crystal	case	theory	remark	Zr 3d5/2 XPS binding energy referred to the vacuum level of the surface before adsorption and calibrated to a single measured peak [eV]
clean (-111) face of ZrO2 in the monoclinic phase	surface Zr atom (bonded to 6 O, and to O of the adsorbate; 0.8 Å below the adsorbate-free surface's top heavy atom; one of 2 alike) beside reacted H2O2 (split into HO2 (on Zr) and H (on O)), θ = 0.75 nm⁻²	r²SCAN ΔSCF on r²SCAN+rVV10 geometries	its lab check passed, but had no case like this; its calibration, in a metal, may not carry over; other products may be lower; less sure for a transition metal in a compound	186.67